Simulation summary

Calculations on C4Ge2Pb5Sn (space group P3m1, no. 156) (at a pressure of 1 GPa) with DFT (PBEsol) yield a cell volume per atom of 21.0 Å³ per atom.